Calculated properties

[PBEsol] orthorhombic BaPdAs2 (No. 63), r2SCAN structure, axes c < a < b: ballistic-limit conductance per cross-sectional area, current crossing the (001) plane = 0.393 ×10¹⁵ S/m², ballistic-limit conductance per cross-sectional area, current crossing the (100) plane = 0.322 ×10¹⁵ S/m², ballistic-limit conductance per cross-sectional area, current crossing the (010) plane = 0.161 ×10¹⁵ S/m², ballistic-limit conductance per cross-sectional area, current crossing the (110) plane = 0.315 ×10¹⁵ S/m², ballistic-limit conductance per cross-sectional area, current crossing the (101) plane = 0.387 ×10¹⁵ S/m², ballistic-limit conductance per cross-sectional area, current crossing the (011) plane = 0.386 ×10¹⁵ S/m²
[r2SCAN + a Boltzmann size-effect model] cubic ordered Mg0.5Cd0.5Ag (No. 225), (001) top surface, current in that plane and perpendicular to [110], single crystal with fully diffuse surfaces (remark: not checked against measurements; its bulk resistivity comes from a calculation that missed its lab check): square-wire resistivity at 295 K and 5 nm linewidth = 25.1 micro-ohm cm, square-wire resistivity at 295 K and 10 nm linewidth = 14.6 micro-ohm cm, square-wire resistivity at 295 K and 20 nm linewidth = 9.27 micro-ohm cm
[r2SCAN+rVV10] Mo(C6H6)2 adsorbed on bare θ-TaN(0001), ending in Ta, coverage 1.12 per nm², intact (remark: this method missed its lab check; partly dissociated, with a bond stretched by over 18%; the surface is metastable, as it has a lower form): E_ads (negative for stable adsorption) = -4.95 eV
[ωB97M-V/SMD//B3LYP-D4] first TS in the aqueous-phase, NH3-promoted hydrolysis of the Ga-P bond of GaP modeled as the cluster Ga(OH)2(H2O)-PH2, 3 further explicit waters, etchant at 1 mol/L, hydrolysis; at this point: H transfer: Ga-P Wiberg bond order (bond to the leaving group) = 0.74, partial charge on the central Ga from IAO population analysis = 1.17 e, leaving P atom charge (IAO) = 0.12 e
[PBEsol on HSE06 geometries] GaN, Ge-on-N substitution (Ge_N), charge +2, spin 3/2, about C3v symmetry, nucleus: Ga with 4 N at 1.95 to 1.96 Å, 3.31 Å from the atom with the most spin: nuclear quadrupole coupling constant (NQCC) of gallium-69 = -4.01 MHz, site spin magnetisation (Voronoi-cell integration) = 0.004 electrons
[rev-vdW-DF2] OH adsorbed on PtSi(011) with Si termination (axes b < a < c), 1.58 nm² cell (remark: not checked against measurements; the surface itself rearranges; may be far too high, as forms that rebuild the surface were set aside): mean reaction energy per adsorbate for forming the adlayer from H2O(g) and H2(g), at 6.3 nm⁻² = -1.31 eV, mean reaction energy per adsorbate for forming the adlayer from H2O(g) and H2(g), at 11.4 nm⁻² = -0.93 eV
[r2SCAN] amorphous In-Zn mixed oxide with a molar In-to-Zn ratio of 1:3, O atom (neighbours Zn at 1.91 Å (which has 4 O), Zn at 1.93 Å (4 O), Zn at 2.00 Å (4 O), In at 2.11 Å (6 O)), defect-free, quenched sample 3 (remark: not checked against measurements; a learned potential made the glass): initial-state oxygen 1s core-electron binding energy minus its mean value in the film without defects = -0.08 eV
[rev-vdW-DF2] CH3CH2CH2(ads) on TaSi2(10-12) with Si termination: nearest surface Si distance from adsorbate C = 1.93 Å, nearest surface Ta distance from adsorbate C = 2.69 Å, nearest surface Ta distance from adsorbate H = 2.12 Å, C–H bond length in the adsorbate = 1.15 Å, maximum C–C bond distance in the adsorbate = 1.54 Å
[HSE06] 3C-silicon carbide (F-43m), manganese substituting for carbon (remark: this method missed its lab check on levels): 300 K emission peak width (FWHM) for capture of a VBM hole by the +1 charge state = 0.51 eV
[r2SCAN] amorphous InGaZnO_x (In/Ga/Zn molar ratio 2/1/3), Zn atom (bonded to 4 O; 3.21 Å from the defect) at interstitial H (charge -1; as a hydroxyl; nearest metals Zn at 2.4 Å, Zn at 2.6 Å, In at 2.7 Å, In at 2.7 Å and Zn at 2.8 Å) (remark: not checked against measurements; a learned potential made the glass; it may ionize in a larger cell; metals trap two of the electrons, and in HSE06 such forms are almost never as stable as charge +1; includes a lasting rearrangement of the glass; without the cell's charged background, about 0.2 eV higher per unit of positive charge; with the core hole its sign may differ): initial-state zinc 1s core-electron binding energy minus its mean value in the film without defects = 0.07 eV, ΔE_B(Zn 1s, initial state) with respect to the same site in the defect-free cell = -0.20 eV
[r2SCAN with half a core hole] amorphous InGaZnO_x (In/Ga/Zn molar ratio 2/1/2), O atom (neighbours Zn at 2.02 Å (which has 4 O), Zn at 2.03 Å (4 O), In at 2.19 Å (6 O), In at 2.19 Å (6 O)), defect-free, quenched sample 2, 1 eV broadening, energy scale calibrated to ZnO's measured peak (remark: such values missed their lab check; a learned potential made the glass): E_onset (O K-edge, σ = 0.25 Mb) = 531.73 eV, absorption-weighted mean photon energy ⟨E⟩ at the O K edge from 528 to 548 eV = 538.44 eV, energy position of peak 1 of 2 in the O K-edge X-ray absorption near-edge structure = 534.2 eV, O K-edge absorption peak energy (2nd of 2 peaks) = 537.5 eV
[r2SCAN] cubic LiAl (No. 227), missing Al atom (V_Al): Ω_rel (supercell size: 108 sites) = -5.1 Å³
[ωB97X-D3(BJ)] reactant complex of the gas-phase reaction Hf(N(CH3)2)4 + SiH3NHSiH3 → Hf(N(SiH3)2)(N(CH3)2)3 + HN(CH3)2, singlet; second reactant: a molecular model of an imide bridge; surface modeled: silicon nitride: S − S(separated reactants) at 298 K and 1 bar = -237.6 J/(mol K), N–Si bond length (additional bond between the reactants) = 2.04 Å, Mayer bond order (MBO) of the additional N–Si bond linking the reactants = 0.55, net charge of the first reactant fragment from Hirshfeld population analysis = 0.13 e
[LDA] wz-ZnO with a cation-site Ca concentration of 8.33%, (0001) film at +1% biaxial strain, one quasi-random Zn44Ca4O48 cell (remark: not checked against measurements): static relative permittivity ε_r normal to c at constant strain = 9.17, static dielectric tensor component ε_33 at fixed strain = 10.41
[rev-vdW-DF2] process Hf(NH)I(a) → Hf(HI)N(a) at the Hf/N-terminated HfN(100) surface (remark: the program warned about an electronic state): N-H separation at the saddle point for the dissociating bond = 3.03 Å, length of the forming I-H bond in the transition state = 1.65 Å, absolute value of the transition-state imaginary frequency, frozen slab = 239 1/cm, net Bader charge on the adsorbate in the activated complex = -0.40 e, zero-point energy contribution to the forward activation barrier = -0.14 eV
[RPBE ΔSCF on r2SCAN+rVV10 geometries] CoSi2(111) without adsorbates, its outer trilayer consisting of one Co plane between two Si planes, surface Co atom (bonded to 7 Si, and to Si of the adsorbate; 0.5 Å below the adsorbate-free surface's top heavy atom; one of 2 alike) beside reacted Si2H6 (split into SiH3 (on Co) and SiH3 (on Co and Si)), coverage 0.91 per nm² (remark: its lab check passed, but had no case like this; other products may be lower): Co 2p3/2 CLS relative to the substrate component = -0.02 eV
[scalar-relativistic LDA] isolated O⁰–Mo⁰ atom pair, lowest electronic state found, head-on collision, by centre-of-mass energy (remark: not checked against measurements): classical turning point at 1000 eV = 0.436 Å, classical turning point at 3000 eV = 0.285 Å
[r2SCAN+rVV10] a-SiO2 (4.1 OH/nm²), reaction O-H* + SiPh(OMe)3 → O-SiPh(OMe)2* + MeOH (SiPh(OMe)3 = trimethoxy(phenyl)silane), 1.45 nm² cell (remark: not checked against measurements; one patch of a glass that a learned potential made; the slab has a lower form): E(adsorbed products) − E(separated reactants) = -1.46 eV, ΔE, separated reactants → separated products = -0.95 eV, desorption energy of the gaseous by-product = 0.52 eV
[HSE06] diamond cubic Si (Fd-3m), Ta on Si's site, charge 0, spin 1/2, about D2d symmetry, nucleus: Si with 4 Si at 2.35 to 2.36 Å, 7.71 Å from the atom with the most spin, mean of 8 alike (remark: the isotropic part lacks core polarization): ²⁹Si isotropic hf coupling (A_xx + A_yy + A_zz)/3 = -1.63 MHz, anisotropic ²⁹Si hyperfine constant b (A∥ = a + 2b) = 0.08 MHz
[detailed balance with unit sticking on optB88-vdW//rev-vdW-DF2] CH3CH2CH3 adsorbed on Si/Ti-terminated C54-TiSi2(131) (axes a < b < c) (remark: the same calculation in rev-vdW-DF2 missed its lab check on binding energies): desorption rate constant at 200 °C, log10(k/s⁻¹) = 8.5, desorption rate constant at 300 °C, log10(k/s⁻¹) = 9.7, desorption rate constant at 400 °C, log10(k/s⁻¹) = 10.5
[PBE0-D3(BJ)//ωB97X-D3(BJ)] gas-phase ion-pair formation e⁻ + AlMe2Ph → AlMePh⁺ + CH3⁻ + e⁻ (remark: not checked against measurements): 0 K thermochemical threshold energy = 9.61 eV
[r2SCAN+rVV10] Cu adatom on porous free-standing graphene lacking one six-atom ring, the 6 dangling-bond edge atoms each capped by one H (remark: this method missed its lab check; the top is a crossing of two electronic states): saddle-point energy for permeation relative to the free atom = 0.06 eV, transition-state energy of through-layer migration, bulk copper as reference = 4.20 eV, ΔE_TS for passing through the sheet (ref. adatom on pristine sheet) = 0.69 eV
[RPBE ΔSCF on r2SCAN+rVV10 geometries] Mo(110)-(2×1) with 0.5 ML of O in threefold hollow sites, C atom (bonded to 2 H and 2 C; one of 2 alike) of intact adsorbed (benzene)(1,3-cyclohexadiene)ruthenium, coverage 0.89 per nm² (remark: not checked against measurements; partly dissociated, with a bond stretched by over 18%; at best metastable, as a reacted form is lower; the hole is probably overscreened in this small cell; a charge-transfer final state, so the main line may lie higher): core-level C 1s binding-energy shift (relative to C bonded to 2 H and 2 C in gaseous Ru(C6H6)(chd), after adding the adsorbate-free surface's work function) = 0.22 eV
[ωB97M-V/SMD//B3LYP-D4] first transition state in the aqueous cleavage of the Si-C bond of SiF3-CH3 (a cluster model of a low-k organosilicate) by OH⁻ with N(CH3)4⁺, 3 further explicit waters, etchant at 1 mol/L, its parts already together, associative path; at this point: Si-O forms and H transfer: Si-C Wiberg bond order (bond to the leaving group) = 0.85, partial charge on the central Si from IAO population analysis = 2.00 e, leaving C atom charge (IAO) = -0.95 e, Wiberg bond index of the forming Si–O bond = 0.07